DFT results

Formula, Space group, System, Theory, Remark, Result
Hf₂ZnC (hafnium zinc carbide), R3̄m, -, r²SCAN+SOC, -, density of states N(E) averaged over approximately E_F ± 0.4 eV 0.388 states/eV per atom
Hf₂Ta₃Nb₂C₇ (hafnium tantalum niobium carbide), R3̄m, "point defect Mn_Nb, 16.7% Mn substitution", r²SCAN, -, density of states N(E) averaged over approximately E_F ± 0.4 eV 0.291 states/eV per atom; spin polarization near the Fermi level 8.62 %; total magnetic moment per cell 3.05 μ_B; maximum local spin moment 2.985 μ_B
ordered TiP₀.₅Sb₀.₅, P6₃/mmc, "point defect Sn_Sb, 1 of 8 replaced", HISS, -, density of states N(E) averaged over approximately E_F ± 0.4 eV 0.345 states/eV per atom
TiRh4Zn2Ge, P4/mmm, "neutral Ti-on-Rh antisite, 32-atom cell", N12, -, density of states N(E) averaged over approximately E_F ± 0.4 eV 0.474 states/eV per atom
MAX-phase chromium aluminum carbide, -, "point defect Si_Cr, 1 of 16 replaced", GGA-PBEsol, doubtful, density of states N(E) averaged over approximately E_F ± 0.4 eV 0.766 states/eV per atom; spin polarization near the Fermi level 10.65 %; total magnetic moment per cell 4.826 μ_B; maximum local spin moment 0.723 μ_B
Ru4Zn2GaGe, P4/mmm, "neutral Ge vacancy, 32-atom cell", r²SCAN, -, density of states N(E) averaged over approximately E_F ± 0.4 eV 1.095 states/eV per atom
intermetallic RhPtAl₂, Cmmm, -, AM05, -, density of states N(E) averaged over approximately E_F ± 0.4 eV 0.329 states/eV per atom
ScTeS₂, P2₁/m, -, r²SCAN+D3(BJ), doubtful, density of states N(E) averaged over approximately E_F ± 0.4 eV 0.185 states/eV per atom
intermetallic Ba₂RhPdGa, P4/nmm, "point defect Pd_Ga⁰, supercell size: 30 atoms", DFT-LDA, -, density of states N(E) averaged over approximately E_F ± 0.4 eV 0.506 states/eV per atom
Pd3Ag, Cmmm, "Zn substituting for Pd (next to 4 Ag and 8 Pd), 1 in 27", GGA-PBEsol, -, density of states N(E) averaged over approximately E_F ± 0.4 eV 1.002 states/eV per atom
intermetallic TiRh₄Zn₂Al, P4/mmm, "Ti-site vanadium, 1 of 4 replaced", r²SCAN, -, density of states N(E) averaged over approximately E_F ± 0.4 eV 0.240 states/eV per atom
CaPt₂AlGe (calcium platinum aluminum germanide), P4/nmm, "point defect Ca_Al⁰, supercell size: 30 atoms", N12, -, density of states N(E) averaged over approximately E_F ± 0.4 eV 0.515 states/eV per atom
ordered V₂In₀.₅Al₀.₅C, P6̄m2, -, DFT-LDA, -, density of states N(E) averaged over approximately E_F ± 0.4 eV 0.626 states/eV per atom
intermetallic Hf₂ZrNi, P4/mmm, "point defect Pd_Ni, 1 of 8 replaced", GGA-PBEsol, -, density of states N(E) averaged over approximately E_F ± 0.4 eV 0.894 states/eV per atom
LaAu2ZnGa, I-4m2, -, GAM, -, density of states N(E) averaged over approximately E_F ± 0.4 eV 0.724 states/eV per atom
Y₂RuCoSi₂ (yttrium ruthenium cobalt silicide), P4̄m2, "point defect Si_Co⁰, supercell size: 24 atoms", r²SCAN, -, density of states N(E) averaged over approximately E_F ± 0.4 eV 0.601 states/eV per atom